the reaction RuO4* → RuO3* + O* on Ru(0001) precovered with 5.9 CH3 per nm², 1.02 nm² cell; harmonic transition-state theory on r2SCAN+rVV10//rev-vdW-DF2 (remark: the same calculation in rev-vdW-DF2 missed its lab check on clean surfaces' barriers; an adsorbed state may be short-lived; it may split as it lands; may be too fast, as any rise to the separated fragments isn't counted); log10 of the forward rate constant in s⁻¹ at 200 °C 11.5; log10 of the forward rate constant in s⁻¹ at 300 °C 11.8; log10 of the forward rate constant in s⁻¹ at 400 °C 11.9
Langmuir-Hinshelwood step O* + C5H5* → OH* + cyclo[CCHCHCHCH]* on the (100) facet of Ir; harmonic transition-state theory on optB88-vdW//rev-vdW-DF2 (remark: the same calculation in rev-vdW-DF2 missed its lab check on barriers); lg(kf/s⁻¹) at 200 °C, site-normalised, unit coverages 1.0; lg(kf/s⁻¹) at 300 °C, site-normalised, unit coverages 3.0; lg(kf/s⁻¹) at 400 °C, site-normalised, unit coverages 4.4; log10 of the reverse rate constant in s⁻¹ at 300 °C, per site at unit coverages 7.9